Calculations on a surface Si atom (bonded to 3 N, and to Si of the adsorbate; 0.2 Å below the adsorbate-free surface's top heavy atom) beside reacted Si2H6 (split into SiH2 (on N and Si), H (on Si) and SiH3 (on N and Si)) on bare β-Si3N4(0001) (coverage 0.67 per nm²) with r²SCAN+rVV10 (remark: the surface is metastable, as it has a lower form; other products may be lower) yield a smallest bonded Si–N distance of 1.74 angstrom, a largest bond length d(Si–N) of 1.80 angstrom and a bond length from surface Si to adsorbate Si of 2.36 angstrom.